Simulation summary

## C10H6O6 (#15), at a pressure of 0.5 GPa
HISS results
theoretical band-gap energy: 3.49 eV

## NbNiAs (P-62m)
r²SCAN results
remark: without LO-TO splitting
maximum zone-center phonon frequency (no LO-TO splitting): 291 cm⁻¹

## YCo2NiGa4 (R-3m), -1% uniaxial strain along [0001]
PBEsol results
density of electronic states g(E) within roughly 0.2 eV on either side of the Fermi level: 0.578 states/eV per atom
strain energy per atom: 0.650 meV atom⁻¹
uniaxial stress (tension positive): -1.439 GPa

## Zr3Rh3Al2Ga (#38)
MACE-MPA-0 (machine-learned potential) results
bulk elastic modulus: 140 GPa

## K4Li2AlGaP4 (#23), at a pressure of 6 GPa
LDA results
theoretical min. direct gap: 1.873 eV

## Ca2Al2O5 (#46), at a pressure of 4 GPa
HSE06 results
theoretical min. direct gap: 5.428 eV

## BaAl2O4 (#182), +1.2% (0001) biaxial strain
PBEsol results
electron effective mass: 0.43 m_e

## C9H9ClN2O2 (#2)
r2SCAN+D3(BJ) results
remark: doubtful
electron effective mass: 2.84 m_e

## NbS (#109)
HSE12s results
theoretical band-gap energy: 0.00 eV

## K2CdTiO4 (#82)
evGW0@PBEsol results
remark: doubtful: differences from other cells or methods may come from unequal k-meshes, smearings or other settings
theoretical min. direct gap: 5.255 eV

## In3GaAl2PN5 (Cm)
PBEsol results
atomic volume: 14.2 Å3/atom

## weberite-type La3NbO7 (#62), +1.2% (100) biaxial strain
optPBE-vdW results
remark: doubtful
electron effective mass: 1.56 m_e

## Nb2RuCo3 (R-3m), +3% biaxial strain in the (0001) plane, other dimensions held
rMS-RPBEl results
density of electronic states g(E) within roughly 0.2 eV on either side of the Fermi level: 1.546 states/eV per atom

## CdIr2Ga2 (#127)
r²SCAN results
atomic volume: 15.5 Å3/atom

## MgZnSiAl2 (#107)
r²SCAN results
atomic volume: 17.6 Å3/atom

## Al3BP4 (#38)
MACE-MPA-0 (machine-learned potential) results
formation energy: -0.38 eV/atom

## LiZrPdTl (#215)
r2SCAN+rVV10 results
density of electronic states g(E) within roughly 0.4 eV on either side of the Fermi level: 0.308 states/eV per atom

## Li3YSb2 (P-3m1)
PBEsol+SOC results
density of electronic states g(E) within roughly 0.2 eV on either side of the Fermi level: 0.079 states/eV per atom

## GaSn (#187)
MS-PBEl results
formation energy: 0.06 eV/atom

## K6Na6BiAs3 (Cm), on the lattice of K6Na6BiSb3
HSE06 results
theoretical min. direct gap: 0.313 eV

## WSn2Se6 (#187)
SevenNet-l3i5 (machine-learned potential) results
remark: doubtful: it includes the strain energy of another functional's geometry
formation energy: -0.20 eV/atom

## AuAgCl6 (#149), +0.75% (0001) biaxial strain
HSE06 results
theoretical min. direct gap: 1.376 eV
strain energy per atom: 0.159 meV atom⁻¹
mean in-plane stress (negative in compression): 0.239 GPa

## Ba2AuAg3Ge4 (P-4m2)
BEEF-vdW results
density of electronic states g(E) within roughly 0.2 eV on either side of the Fermi level: 0.538 states/eV per atom

## NaAlS2 (#164)
r²SCAN results
lowest optical phonon frequency at Γ (imaginary shown as negative): 138.6 cm⁻¹